Computed values

* anatase TiO2 (I41/amd), Al on Ti's site next to Y on Ti's site, charge -1, spin 1/2, about Cs symmetry, nucleus: O with 3 Ti at 1.92 to 2.00 Å, 2.69 Å from the atom with the most spin, mean of 2 alike: DFT-HSE06 (remark: this charge is never the stable one) ¹⁷O principal hyperfine coupling constant (smallest in magnitude) -3.04 MHz, oxygen-17 hyperfine interaction tensor eigenvalue with the middle absolute value -3.15 MHz, ¹⁷O principal hyperfine coupling constant (largest in magnitude) -20.5 MHz, core-polarization contribution to the ¹⁷O isotropic hyperfine coupling constant 4.71 MHz
* Mo3Si (Pm-3n), dissolved Sn, rich limits set by the pure elements or spontaneous vacancies, ignoring other compounds: PBEsol on r2SCAN geometries (remark: not checked against measurements) Q_int (equilibrium, Mo-rich, from the most stable site) 10.34 eV, Q_int (equilibrium, Si-rich, from the most stable site) 8.86 eV
* amorphous indium zinc oxide with an atomic In:Zn ratio of 2:1, In atom (bonded to 5 O; 3.42 Å from the defect) at interstitial H (charge -1; as H on metal; nearest metals In at 1.9 Å, In at 1.9 Å, In at 2.5 Å, In at 3.1 Å and In at 3.4 Å): HSE06 on r2SCAN geometries (remark: such values missed their lab check, which had only other elements; a learned potential made the glass; the structure isn't a minimum in HSE06; usually not the lowest form at this charge; includes a lasting rearrangement of the glass) ¹¹⁵In quadrupole coupling C_Q (eQV_zz/h) -136 MHz
* amorphous SiO2 with 4.1 OH per nm², band of the Si-O stretch of O bonded to Ru and Si (the higher in wavenumber of 2 such; one mode per cell) at the reacting site after the step O-H* + O-Ru(EtCp)* → (O)2Ru* + EtCpH (earlier: Ru(EtCp)(dmpd) binds at O-H and loses dmpd as Hdmpd; dmpd = 2,4-dimethylpentadienyl), 1.5 nm² cell: DFT-PBEsol (remark: not checked against measurements; one small patch, and a learned potential made the glass; the product may have lower forms) infrared band strength per cell for out-of-plane polarisation 84 km/mol
* Ge vacancy near the interface of pseudomorphic Si on Si0.75Ge0.25(001), 7.5 Å inside the Si₀.₇₅Ge₀.₂₅ at interface 1, a site bonded to 2 Ge and 2 Si, Fermi level at Si₀.₇₅Ge₀.₂₅ VBM, with Ge as reservoir: DFT-HSE06 (remark: one site in one model; includes a wider rearrangement of the stack; not checked against measurements) formation energy of the defect with charge q = +2 3.60 eV, formation energy of the defect with charge q = +1 3.52 eV, formation energy of the defect with charge q = 0 3.61 eV, formation energy of the defect with charge q = -1 4.10 eV
* sulfur-doped P6₃mc InN with 1.39% substitution on the nitrogen sublattice (4.5×10²⁰ dopant atoms/cm³), periodic charge-neutral doping, pristine r2SCAN lattice constants, SOC not included: LAK on r2SCAN geometries (remark: not checked against measurements) no. of mobile electrons per dopant atom 1
* uncovered MgO(100) substrate, one impact of a neutral 25 eV Ar atom, incident along the normal, on a line that passes 1.09 Å from O at the top and 1.11 Å from Mg at the top, slab at 0 K, at the moment of the greatest force on the projectile: DFT-r2SCAN (remark: not checked against measurements; one trajectory, not a mean) system potential energy measured from that of the unperturbed target and the free projectile 11.45 eV
* amorphous HfO2 with 6.7 OH per nm², surface Hf atom (bonded to 6 O, and to Cl of the adsorbate; 3.1 Å below the adsorbate-free surface's top heavy atom) beside intact adsorbed InCl3, coverage 0.84 per nm²: r2SCAN ΔSCF on r2SCAN+rVV10 geometries (remark: its lab check passed, but had no case like this; one small patch, and a learned potential made the glass; its calibration, in a metal, may not carry over; less sure for a transition metal in a compound) Hf 4f7/2 BE (vs. E_vac of the adsorbate-free surface, one-point calibration to experiment) 21.18 eV